Task: estimate the LAK on r²SCAN geometries result for an O atom (bonded to 1 In, 1 Ga and 1 Zn; to 1 In, 1 Ga and 2 Zn without the defect; 2.39 Å from the defect) at an O vacancy (charge +2; the missing O was bonded to 3 In and 1 Ga; nearest metals In at 2.2 Å, Ga at 2.2 Å, In at 2.4 Å, In at 2.9 Å and Zn at 3.5 Å) in amorphous InGaZnO4 (remark: such values missed their lab check; a learned potential made the glass).
Answer: ¹⁷O quadrupolar coupling constant C_Q 4.91 MHz